| compound | case | theory | remark | result |
|---|---|---|---|---|
| SiO2/Si(001) (model 2) | Si dangling bond (backed by three Si, a centre of the Pb family) with added F near the interface, 1.3 Å from interface 2 on the Si side | HISS | one site in one model; the site was built around H, so may be tight; a lower structure may be missing; not checked against measurements | passivation energy relative to F2 molecules (negative if exothermic) with the Fermi level at Si midgap -4.85 eV; passivation energy with HF, releasing 1/2 H2 (negative if exothermic, Fermi level at Si midgap) -1.81 eV |
| (V_O + F) near the interface of amorphous SiO2 with overlying orthorhombic Hf0.5Zr0.5O2(100) | in orthorhombic Hf0.5Zr0.5O2, 3.0 Å from interface 1 | hybrid DFT (HSE06) | one site in one model; a nearby site is lower; a lower state of another sort isn't counted; not checked against measurements | reaction energy for defect passivation by F2 molecules (negative for exothermic), Fermi level at gap centre of orthorhombic-phase Hf0.5Zr0.5O2 -4.75 eV; passivation reaction energy (negative if exothermic) from HF, releasing 1/2 H2 (Fermi level at mid-gap of orthorhombic Hf0.5Zr0.5O2) -1.84 eV |
| As dangling bond (backed by two Ga and one As) with added F near the interface of Al2O3 on As-terminated GaAs(001) | 1.2 Å inside GaAs from interface 2, where its bottom As-terminated (001) surface meets Al2O3 | DFT (r2SCAN) | one site in one model; the site was built around H, so may be tight; a lower structure may be missing; the passivant doesn't stay bonded at the defect; the defect moves or rebonds away from this site; its depth differs with its charge; not checked against measurements | ΔE(passivation) with F2 molecules as the source or sink of atoms, for εF at midgap in GaAs (negative values exothermic) -3.69 eV; energy of passivation by HF with release of 1/2 H2 (exothermic if negative), Fermi level at mid-gap of GaAs -0.87 eV |
| O vacancy with added F near the interface of Hf0.5Zr0.5O2/SiO2 on Si(001) | 0.1 Å into the amorphous SiO2 from interface 2, the first interface of SiO2 with Hf0.5Zr0.5O2 | DFT (r2SCAN) | one site in one model; not checked against measurements | passivation energy relative to F2 molecules (negative if exothermic) with the Fermi level at Si midgap -5.99 eV; passivation energy with HF, releasing 1/2 H2 (negative if exothermic, Fermi level at Si midgap) -3.17 eV |